DFT results

ScPd2Cd (Fm-3m) by HSE06 -> calculated band gap Eg 0.00 eV